| Formula | Symmetry | Case | Functional | Remark | Result |
|---|---|---|---|---|---|
| CaCuScSe3 | P21/m, no. 11 | - | r2SCAN+SOC | The undoped crystal's own electrons and holes change the coefficient by 10 μV/K or more up to 10¹⁸ per cm³ at 600 K and up to 10¹⁹ at 900 K, and the second set's often at heavier doping and lower temperature too. Those values, of which some even have their sign reversed, hang on the gap, and on giving electrons and holes the same relaxation time. r2SCAN usually makes a gap too narrow. HSE06 gives these bands a gap of 1.21 eV | undoped Seebeck coefficient (third, 300 K) 333 μV/K; undoped Seebeck coefficient (third, 600 K) 273 μV/K; undoped Seebeck coefficient (third, 900 K) 288 μV/K |
| LiCoF4 | P21/c, no. 14 | 300 K | r2SCAN+U | - | frequency below which heat is carried in 100 nm grains (50%) 96 cm-1; frequency below which heat is carried in 100 nm grains (90%) 217 cm-1 |